Simulation summary

Ba2CaN2 [I4/mmm]
functional: r2SCAN
density: 4.396 g/cm³
mean distance to the nearest neighbour: 2.458 Å
lattice constant a: 4.112 Å
lattice constant c: 15.31 Å
mean distance from the Ca site to its 2 nearest neighbours: 2.281 Å

CuHg2AlSe4 [I-42m]
functional: r2SCAN
density: 6.610 g/cm³
mean distance to the nearest neighbour: 2.483 Å
lattice constant a: 5.832 Å
lattice constant c: 11.93 Å
mean distance from the Cu site to its 4 nearest neighbours: 2.438 Å

TiPtIn [P-62m]
functional: PBEsol
density: 11.44 g/cm³
mean distance to the nearest neighbour: 2.726 Å
lattice constant a: 7.474 Å
lattice constant c: 3.220 Å
mean distance from the Ti site to its 11 nearest neighbours: 2.933 Å

Ti2TaW5 [P42/mmc]
functional: r2SCAN
density: 15.40 g/cm³
mean distance to the nearest neighbour: 2.752 Å
lattice constant a: 6.360 Å
lattice constant c: 6.378 Å
mean distance from the W site to its 8 nearest neighbours: 2.756 Å

CoPt4Ge3 [I4/mmm]
functional: PBEsol
density: 14.79 g/cm³
mean distance to the nearest neighbour: 2.586 Å
lattice constant a: 4.641 Å
lattice constant c: 11.02 Å
mean distance from the Ge site to its 12 nearest neighbours: 2.830 Å

Mo6C5 [C2/m]
functional: PBEsol
density: 8.691 g/cm³
mean distance to the nearest neighbour: 2.074 Å
lattice constant a: 5.304 Å
lattice constant b: 9.221 Å
lattice constant c: 5.274 Å
β of the conventional cell: 109.7 °

Ni5Au [P4/mmm]
functional: r2SCAN
density: 11.50 g/cm³
mean distance to the nearest neighbour: 2.461 Å
lattice constant a: 2.611 Å
lattice constant c: 10.38 Å
mean distance from the Ni site to its 12 nearest neighbours: 2.535 Å

Ag3Rh3Cu6Al4 [Cm]
functional: PBEsol
density: 8.646 g/cm³
mean distance to the nearest neighbour: 2.489 Å
lattice constant a: 10.29 Å
lattice constant b: 8.131 Å
lattice constant c: 7.192 Å
β of the conventional cell: 134.3 °

Ti3Se5Te [R3]
functional: r²SCAN+D3(BJ)
density: 5.385 g/cm³
mean distance to the nearest neighbour: 2.562 Å
lattice constant a: 6.188 Å
lattice constant c: 18.58 Å
mean distance from the Ti site to its 6 nearest neighbours: 2.583 Å

Co2Ni3Pt5Cu6 [P1], P1 order with 41% unlike pairs
functional: r2SCAN
density: 13.55 g/cm³
mean distance to the nearest neighbour: 2.507 Å
lattice constant a: 4.567 Å
lattice constant b: 5.331 Å
lattice constant c: 9.135 Å

HgInAs [C2/m]
functional: PBEsol
density: 9.317 g/cm³
mean distance to the nearest neighbour: 2.792 Å
lattice constant a: 5.795 Å
lattice constant b: 5.691 Å
lattice constant c: 8.808 Å
β of the conventional cell: 106.7 °

Pb2SeTe [P4/mmm]
functional: r2SCAN
density: 7.976 g/cm³
mean distance to the nearest neighbour: 3.185 Å
lattice constant a: 4.505 Å
lattice constant c: 6.370 Å
mean distance from the Pb site to its 6 nearest neighbours: 3.185 Å

Mo2ZrS3Te3 [P3m1]
functional: r²SCAN+rVV10
density: 6.087 g/cm³
mean distance to the nearest neighbour: 2.612 Å
lattice constant a: 3.526 Å
lattice constant c: 19.31 Å
mean distance from the Mo site to its 6 nearest neighbours: 2.602 Å

ZrMo3 [Immm]
functional: r2SCAN
density: 9.272 g/cm³
mean distance to the nearest neighbour: 2.747 Å
lattice constant a: 3.235 Å
lattice constant b: 4.581 Å
lattice constant c: 9.162 Å
mean distance from the Zr site to its 14 nearest neighbours: 2.993 Å

BiSH [P3m1]
functional: r²SCAN+D3(BJ)
density: 7.409 g/cm³
mean distance to the nearest neighbour: 2.428 Å
lattice constant a: 3.852 Å
mean distance from the H site to its 3 nearest neighbours: 2.271 Å

YScZr6Cu4 [Amm2]
functional: r2SCAN
density: 6.519 g/cm³
mean distance to the nearest neighbour: 2.848 Å

WMoCo8Al2 [P3m1]
functional: PBEsol
density: 9.696 g/cm³
mean distance to the nearest neighbour: 2.401 Å
lattice constant a: 4.618 Å
lattice constant c: 7.467 Å
mean distance from the W site to its 16 nearest neighbours: 2.736 Å

TaIrO4 [Pmn21]
functional: r2SCAN
density: 10.59 g/cm³
mean distance to the nearest neighbour: 1.962 Å
lattice constant a: 3.131 Å
lattice constant b: 9.451 Å
lattice constant c: 4.633 Å
mean distance from the Ir site to its 6 nearest neighbours: 2.047 Å

Sr2InBi5 [I4/mmm], started as Fmmm
functional: r2SCAN
density: 8.699 g/cm³
mean distance to the nearest neighbour: 3.552 Å
lattice constant a: 7.142 Å
lattice constant c: 9.990 Å
shortest distance from Bi to another atom: 3.552 Å

ScInSeTe2 [R3m]
functional: r²SCAN+D3(BJ)
density: 5.710 g/cm³
mean distance to the nearest neighbour: 2.837 Å

MnNi5Ga2 [I4/mmm]
functional: PBEsol
remark: not the ground state
density: 8.868 g/cm³
mean distance to the nearest neighbour: 2.438 Å
lattice constant a: 4.096 Å
lattice constant c: 10.89 Å
mean distance from the Ni site to its first shell of neighbours: 2.602 Å

CrPt6Al [P4/mmm]
functional: PBEsol
density: 17.93 g/cm³
mean distance to the nearest neighbour: 2.727 Å
lattice constant a: 3.866 Å
lattice constant c: 7.742 Å
mean distance from the Al site to its 12 nearest neighbours: 2.742 Å

CuGeSe2 [R-3m]
functional: r2SCAN
density: 6.440 g/cm³
mean distance to the nearest neighbour: 2.641 Å
lattice constant a: 3.771 Å
lattice constant c: 36.95 Å
mean distance from the Cu site to its 6 nearest neighbours: 2.619 Å

Al3Ga4N4As3 [Imm2]
functional: r2SCAN
density: 4.938 g/cm³
mean distance to the nearest neighbour: 2.116 Å
lattice constant a: 3.542 Å
lattice constant b: 3.548 Å
lattice constant c: 34.28 Å
mean distance from the As site to its 4 nearest neighbours: 2.357 Å

Ca2CoPt3 [R-3m]
functional: r2SCAN
remark: not the ground state
density: 11.14 g/cm³
mean distance to the nearest neighbour: 2.743 Å
lattice constant a: 5.490 Å
lattice constant c: 12.41 Å
mean distance from the Co site to its 6 nearest neighbours: 2.605 Å

ScAgNiGa [P-3m1]
functional: r2SCAN
density: 7.093 g/cm³
mean distance to the nearest neighbour: 2.539 Å
lattice constant a: 4.239 Å
lattice constant c: 8.463 Å
shortest distance from Ag to another atom: 2.588 Å

Sb2CuCS2 [P3m1]
functional: r2SCAN
density: 5.454 g/cm³
mean distance to the nearest neighbour: 2.352 Å
lattice constant a: 3.608 Å
lattice constant c: 10.35 Å
mean distance from the Sb site to its first shell of neighbours: 2.566 Å

In2Ga5Bi7 [R3m]
functional: r2SCAN
density: 7.144 g/cm³
mean distance to the nearest neighbour: 2.781 Å
lattice constant a: 4.576 Å
lattice constant c: 78.50 Å
mean distance from the Bi site to its 4 nearest neighbours: 2.804 Å

CSe2 [Cmce], at 1 GPa
functional: HSE06+D3
density: 3.360 g/cm³
mean distance to the nearest neighbour: 1.687 Å
shortest distance from C to another atom: 1.687 Å

BiTaSe4 [C2/m]
functional: r²SCAN+D3(BJ)
density: 7.371 g/cm³
mean distance to the nearest neighbour: 2.632 Å
lattice constant a: 13.75 Å
lattice constant b: 3.782 Å
lattice constant c: 6.957 Å
β of the conventional cell: 118.5 °

La2Si2O7 [C2/m]
functional: r2SCAN
density: 4.587 g/cm³
mean distance to the nearest neighbour: 1.772 Å
lattice constant a: 7.262 Å
lattice constant b: 9.486 Å
lattice constant c: 4.772 Å
β of the conventional cell: 100.8 °
experiment: La2Si2O7 (monoclinic, P21/c): density 4.85 g/cm³

Ir2Ni [Cmmm]
functional: PBEsol
density: 18.86 g/cm³
mean distance to the nearest neighbour: 2.612 Å
lattice constant a: 3.755 Å
lattice constant b: 11.26 Å
lattice constant c: 3.692 Å